Computed values

[r²SCAN] trigonal CaTiO (space group P3̄m1, trigonal): theoretical band gap = 0.00 eV
[r2SCAN+rVV10] monoclinic Rb₈Cu₃Pd₉S₁₆ (space group P2/m, monoclinic): volume = 23.8 Å³/atom